Mg6VO8 in Fm-3m by r²SCAN => magnetic moment per atom 0.00 μ_B/atom
Fe6Ge5Li in R-3m by r²SCAN => magnetic moment per atom 0.02 μ_B/atom